With r2SCAN, we obtain for Ni₄ZrHf₂Ge₂Si₂ [#71] a N(EF) with SOC of 0.18 per eV per atom.
With r2SCAN, we obtain for Pd12GaSb3 [P4/mmm] a N(EF) with SOC of 0.47 per eV per atom.
Calculations on Hf2NiSi2 [C2/m] with r2SCAN yield a N(EF) with SOC of 0.56 per eV per atom and an E_coh (SOC) of 6.08 eV atom⁻¹.
Calculations on Y3Zr3NiTe2 [P-62m] with r2SCAN yield a N(EF) with SOC of 0.67 per eV per atom.
Calculations on Sc₃Sb₂ [#62] with r2SCAN yield a N(EF) with SOC of 0.68 per eV per atom.
With r2SCAN, we obtain for Pd₆HfTe [#123] a N(EF) with SOC of 0.54 per eV per atom.
With r2SCAN, we obtain for Pt₂FeHf₆ [#38] a N(EF) with SOC of 0.87 per eV per atom and an E_coh (SOC) of 6.19 eV atom⁻¹.
Calculations on Sn₃In₃U₂ [#47] with r2SCAN yield a N(EF) with SOC of 0.57 per eV per atom.
With r2SCAN+rVV10, we obtain for Am₂TlCl₆ [#162] a N(EF) with SOC of 1.17 per eV per atom.
With r2SCAN, we obtain for Al₂Y₆Sb [#71] a N(EF) with SOC of 0.67 per eV per atom.
Calculations on Bi₄La₅Se [#71] with r2SCAN+rVV10 yield a N(EF) with SOC of 0.32 per eV per atom.
With r2SCAN, we obtain for Al₄Au₃TiLa₂ [#115] a N(EF) with SOC of 0.61 per eV per atom.
Calculations on Ti2IrGa [Cmmm] with r2SCAN yield a N(EF) with SOC of 0.65 per eV per atom.
Calculations on PuPdSrSe₃ [#63] with r2SCAN yield a N(EF) with SOC of 0.25 per eV per atom.
Calculations on Pt₂IrNi₉ [#123] with r2SCAN yield a N(EF) with SOC of 1.23 per eV per atom and an E_coh (SOC) of 4.87 eV atom⁻¹.
Calculations on Ni₂SrSb₂ [#129] with r2SCAN yield a N(EF) with SOC of 0.61 per eV per atom.
Calculations on Zn₅PtNi₂Mg₂ [#127] with r2SCAN yield a N(EF) with SOC of 0.30 per eV per atom and an E_coh (SOC) of 2.80 eV atom⁻¹.
With r2SCAN, we obtain for SnAu₂Ag₃ [#70] a N(EF) with SOC of 0.27 per eV per atom.
With r2SCAN, we obtain for Al₂Ir₃La [#191] a N(EF) with SOC of 0.60 per eV per atom and an E_coh (SOC) of 5.94 eV atom⁻¹.
With r2SCAN+U+rVV10, we obtain for CoAgI₄ [#82] a N(EF) with SOC of 0.79 per eV per atom.
With r2SCAN, we obtain for PdAuO2 [P63/mmc] a N(EF) with SOC of 0.36 per eV per atom.
Calculations on Sn₃Ni₄Y₂ [#64] with r2SCAN yield a N(EF) with SOC of 0.49 per eV per atom.
Calculations on Pt₃IrLa₄ [#25] with r2SCAN yield a N(EF) with SOC of 0.64 per eV per atom and an E_coh (SOC) of 5.77 eV atom⁻¹.
With r2SCAN, we obtain for Ag₂Ir₂Y₅ [#64] a N(EF) with SOC of 0.83 per eV per atom.
Calculations on CuY₄At₅ [#12] with r2SCAN+rVV10 yield a N(EF) with SOC of 0.33 per eV per atom.
With r2SCAN, we obtain for ZnPd₃Sb₈ [#148] a N(EF) with SOC of 0.49 per eV per atom.
Calculations on AuPdTe₃ [#11] with r2SCAN+rVV10 yield a N(EF) with SOC of 0.36 per eV per atom.
With r2SCAN, we obtain for Pt₃CaO₄ [#223] a N(EF) with SOC of 0.13 per eV per atom and an E_coh (SOC) of 4.84 eV atom⁻¹.
Calculations on Nb2V3W2 [C2/m] with r2SCAN yield a N(EF) with SOC of 1.11 per eV per atom and an E_coh (SOC) of 5.97 eV atom⁻¹.
With r2SCAN, we obtain for SnAlZr₄C₂ [#187] a N(EF) with SOC of 0.31 per eV per atom.
Calculations on Ta3Ga7 [C2/m] with r2SCAN yield a N(EF) with SOC of 0.30 per eV per atom.
Calculations on AgPd₃Te [#11] with r2SCAN yield a N(EF) with SOC of 0.36 per eV per atom.